HSE gives LaYGeCl2 (P3m1, no. 156) a calculated least direct gap of 0.96 eV and a calculated band gap with spin-orbit coupling of 0.57 eV.
r²SCAN predicts that Au2Ge2Bi (I4/mmm, no. 139) has a volume of 21.3 Å³ per atom.
r²SCAN gives Ag6Zn12Al (R-3, no. 148) a width of hyperbolic range of 0.00 eV and a mean interband ε2 from 800 to 2500 nm of 76.
r2SCAN+rVV10 shifted to the HSE06 gap gives TlLaI (R-3m, no. 166) a refractive index at long wavelengths of 3.50, an electronic permittivity of 12.3, a refractive index at 589 nm of 3.81, a birefringence at long wavelengths of 0.342, a birefringence at 589 nm of 0.326 and an onset of direct absorption at 1 per μm of 1.34 eV.
r2SCAN+rVV10 predicts that AgRuF7 (P21/c, no. 14) has a net moment of 0.00 μB per atom.
r2SCAN with spin–orbit coupling predicts that C9H8N4 (P42/n, no. 86) has a valence spin splitting of 0.00 meV, a valence spin splitting coefficient α of 0.00 eV Å, a conduction spin splitting of 0.00 meV and a conduction spin splitting coefficient α of 0.00 eV Å.
r²SCAN predicts that Sr2NiZn4Ga3 (P-4m2, no. 115) has a colour CIELAB (L*) of 81, a colour CIELAB (a*) of -3, a colour CIELAB (b*) of 2 and a colour CIELAB (C*) of 4.
r²SCAN predicts that Sc2MgZnGa2 (P-6m2, no. 187) has a wavelength (dip in reflectance) of 470 nm and a reflectance (dip in reflectance) of 39 %.